crystal; case; functional; remark; length of the new N-Hf bond in the product [Å]
chlorinated m-HfO2(-111) with 9.2 Cl/nm²; ligand transfer Cl* + Si(CH3)3(NMe2) → NMe2* + SiCl(CH3)3, which hands NMe2 to a top Hf atom (originally bonded to 4 O and 3 Cl), 1.31 nm² cell; r2SCAN+rVV10; "a far lower form of the product probably exists; includes the strain of a crowded layer; the product has a lower form"; 2.00